crystal  symmetry  case  theory  surface energy σ [J m⁻²]
dolomite-type CaCo(CO3)2(10-14) surface  -  O-terminated, with O and C beneath  r2SCAN+U  0.54
CaIrO3  P6322  (0001) surface, ending in half a plane of O over CaIr  r2SCAN  1.56